Calculated properties

HSE06+SOC gives electrons as charge carriers in tetragonal BiF5 (#87) a Seebeck coefficient α for a doping density of 1e+18/cm³ at 900 K of -633 uV/K, a Seebeck coefficient α for a doping density of 1e+19/cm³ at 900 K of -436 uV/K, a Seebeck coefficient α for a doping density of 1e+20/cm³ at 900 K of -244 uV/K and a Seebeck coefficient α for a doping density of 1e+21/cm³ at 900 K of -93 uV/K.
HSE06+SOC gives positive charge carriers (holes) in monoclinic Na4B2O5 (#15) (remark: The holes are so heavy that they may hop rather than move in bands, which the calculation assumes) a maximum power factor divided by relaxation time at 300 K of 12 ×10¹⁰ W/(m K² s), a maximum power factor divided by relaxation time at 600 K of 12 ×10¹⁰ W/(m K² s) and a maximum power factor divided by relaxation time at 900 K of 11 ×10¹⁰ W/(m K² s).
HSE06+SOC predicts that electrons as charge carriers in ilmenite MgTiO3 has a Seebeck coefficient α for a doping density of 1e+18/cm³ at 900 K of -894 uV/K, a Seebeck coefficient α for a doping density of 1e+19/cm³ at 900 K of -696 uV/K, a Seebeck coefficient α for a doping density of 1e+20/cm³ at 900 K of -497 uV/K and a Seebeck coefficient α for a doping density of 1e+21/cm³ at 900 K of -298 uV/K.
r2SCAN+rVV10 predicts that monoclinic Ba2Zr3S8 (#12) has a mean vibrational wavenumber of the Ba sublattice of 88 cm-1, a mean vibrational wavenumber of the Zr sublattice of 153 cm-1 and a mean vibrational wavenumber of the S sublattice of 228 cm-1.
HSE06+SOC predicts that electrons as charge carriers in rhombohedral ordered Hg0.2Cd0.8S (#160) has a Seebeck coefficient α for a doping density of 1e+18/cm³ at 600 K of -344 uV/K, a Seebeck coefficient α for a doping density of 1e+19/cm³ at 600 K of -162 uV/K and a Seebeck coefficient α for a doping density of 1e+20/cm³ at 600 K of -47 uV/K.
r²SCAN predicts that orthorhombic Ca2InAlS5 (#36) (remark: signs depend on the cell's orientation) has an electronic part of the linear electro-optic coefficient r23 of -0.16 pm/V, an electronic part of the linear electro-optic coefficient r13 of 0.47 pm/V, an electronic part of the linear electro-optic coefficient r33 of 0.43 pm/V, an electronic part of the linear electro-optic coefficient r51 of 0.49 pm/V and an electronic part of the linear electro-optic coefficient r42 of -0.17 pm/V.
r²SCAN predicts that Pd2In (Pnma) (at 300 K) (remark: metallic, and in good metals electrons carry most of the heat; the lattice part leaves out scattering by electrons, so may be too high) has an electron thermal conductivity ke at 300 K (WF law) of 68 W/m-K, a lattice thermal conductivity along the a axis within a single 100 nm grain of 1.6 W/m-K, an intragranular κ_lat along the b axis (grain size 100 nm) of 1.6 W/m-K and a phonon thermal conductivity in the c direction inside one 100 nm grain of 2.0 W/m-K.
HSE06+SOC gives Cu2O (Imma) an intrinsic σ/τ along the a axis at 600 K of 0.0058 ×10¹⁸ per Ω m s, an intrinsic σ/τ along the a axis at 900 K of 0.15 ×10¹⁸ per Ω m s, a b-axis electrical conductivity per relaxation time σ/τ of the undoped material at 600 K of 0.0047 ×10¹⁸ per Ω m s, a b-axis electrical conductivity per relaxation time σ/τ of the undoped material at 900 K of 0.12 ×10¹⁸ per Ω m s, a σc/τ (undoped, 600 K) of 0.0013 ×10¹⁸ per Ω m s and a σc/τ (undoped, 900 K) of 0.035 ×10¹⁸ per Ω m s.
r2SCAN+SOC predicts that tetragonal RhIn3 (#136) (remark: The undoped crystal's own electrons and holes change the coefficient by 10 μV/K or more up to 10²¹ per cm³ at 300 K, up to 10²¹ at 600 K and up to 10²¹ at 900 K, and the second set's often at heavier doping and lower temperature too. Those values, of which some even have their sign reversed, hang on the overlap, and on giving electrons and holes the same relaxation time. HSE06 gives these bands no gap) has an intrinsic σ/τ along the a axis at 300 K of 110 ×10¹⁸ per Ω m s, an intrinsic σ/τ along the a axis at 600 K of 110 ×10¹⁸ per Ω m s, an intrinsic σ/τ along the a axis at 900 K of 110 ×10¹⁸ per Ω m s, a σc/τ (undoped, 300 K) of 160 ×10¹⁸ per Ω m s, a σc/τ (undoped, 600 K) of 160 ×10¹⁸ per Ω m s and a σc/τ (undoped, 900 K) of 160 ×10¹⁸ per Ω m s.
r²SCAN predicts that cubic BiRhSe (#198) has an ε(0) of 35.0.
r²SCAN predicts that orthorhombic La2ZrO5 (#62) has an RMS atomic displacement (O, a axis, 298 K) of 0.106 Å, a u_rms(O) along b at 298 K of 0.088 Å and a u_rms,∥c(O, 298 K) of 0.096 Å.
r²SCAN predicts that trigonal Cu2InGaO4 (#164) (at 600 K) has a median heat-carrier MFP of 29 nm, a median vg (heat carriers) of 2.8 km s⁻¹ and a median lifetime of heat-carrying phonons of 8.3 ps.